InFeB2O6 (R-3, No. 148), magnesium incorporated on the indium sublattice (MgIn), 1 in 7 / r2SCAN (remark: not the ground state) / lattice parameter along the a axis: 4.724 Å / unit cell dimension c: 14.96 Å / average distance from the impurity site to the 6 nearest atoms: 2.150 Å / relative change in volume per atom: -0.906 %
Be2HgZnS4 (Cm), (010) surface, 9.2 Å film / HSEsol / EA: 3.40 eV